Simulation summary

Q: What does GGA-PBEsol give for the band of the O-H stretch of weakly hydrogen-bonded OH bonded to Si (one mode per cell) at the reacting site before the step O-Hf(C5H5)(OH)2* + H2O → O-Hf(OH)3* + CpH (earlier: HfCp(NMe2)3 binds at O-H and loses NMe2 as HNMe2, then H2O replaces the grafted group's NMe2 with OH, releasing HNMe2 (twice)) on α-cristobalite SiO2(101) with 4.9 single silanols per nm² (1.6 nm² cell)?
A: The average length of the stretching bonds is 0.986 angstrom.